crystal	symmetry	system	functional	change in the relaxation volume on pairing [Å³]	largest displacement of a host atom [Å]	Bader charge of F [e]	shortest F-Cu distance (the lower of its 2 distinct values) [Å]	shortest F-Cu distance (the higher of its 2 distinct values) [Å]	displacement of F off the lattice site (the lower of its 2 distinct values) [Å]
copper	Fm-3m	F-F pair (F on Cu's site), 108-site supercell, 2.45 Å apart, on lattice sites 2.53 Å apart, sharing no host neighbours	r²SCAN	-0.1	0.15	-0.74	2.08	2.25	0.64